Task: estimate the r²SCAN result for monoclinic Cd2MgSTe2 (Cm).
Answer: mean distance from the Mg site to its first shell of neighbours 2.438 Å